First-principles data

- PbTi2SiO8 (space group P3m1): DFT-PBEsol formation energy from the elements -2.28 eV per atom
- HfWO5 (space group I4mm), at 9 GPa: LAK (remark: doubtful) hole conductivity effective mass (directional harmonic mean) 1.598 m₀